4H-SiC [P63mc], interstitial As | HSE06 hybrid DFT (remark: the guest may have taken a host atom's site; this charge state isn't settled) | distance from the As atom to its nearest neighbour, C (charge +5): 1.90 Å | distance from the As atom to its nearest neighbour, Si (charge +2): 2.20 Å | distance from the As atom to its nearest neighbour, Si (charge +1): 2.20 Å | distance from the As atom to its nearest neighbour, Si (charge 0): 2.19 Å | distance from the As atom to its nearest neighbour, Si (charge -1): 2.19 Å
Si₂CN₄ [Aea2], Asᵢ defect | r2SCAN meta-GGA | distance from the As atom to its nearest neighbour, C (charge -3): 1.99 Å